AgSr₂Zn in Fm3̄m, No. 225 | PBEsol | lowest optical phonon frequency at Γ (imaginary shown as negative): 60.07 1/cm | electron-phonon coupling parameter: 0.465 | mean free path of electrons at 300 K: 6.029 nm
CdCu₂S₄Ti in I4̄2m, No. 121 | PBEsol | lowest optical phonon frequency at Γ (imaginary shown as negative): 58.58 1/cm
Pt2P3N in P21, -3% uniaxial strain along [010] | r2SCAN | lowest optical phonon frequency at Γ (imaginary shown as negative): 117.6 1/cm
HfIrSn in F-43m | vdW-DF3-opt1 | lowest optical phonon frequency at Γ (imaginary shown as negative): 140.2 1/cm
Fe2GaV in Fm-3m, -0.75% biaxial strain in the (001) plane | HSE06 | lowest optical phonon frequency at Γ (imaginary shown as negative): 227.8 1/cm
Ga₃V₂ in C2/m, No. 12, using the V₂Al₃ cell parameters | SevenNet-l3i5 (machine-learned potential) (remark: doubtful: it relaxed to a cell whose proportions differ from the given one's by over 8%) | lowest optical phonon frequency at Γ (imaginary shown as negative): 114.4 1/cm
GaSbSn in P3̄m1, No. 164, +1.5% [11̄00] uniaxial strain | r2SCAN | lowest optical phonon frequency at Γ (imaginary shown as negative): 32.05 1/cm
VWAl in Cmcm | PBEsol | lowest optical phonon frequency at Γ (imaginary shown as negative): 69.32 1/cm | electron-phonon coupling parameter: 0.266 | mean free path of electrons at 300 K: 9.933 nm